Computed values

Crystal; Symmetry; System; Theory; Cleavage energy E_cl [J m-2]
monoclinic WMoS2Se2; P2/m; 2D slab, 3-layer slab; r2SCAN+D3(BJ); 0.49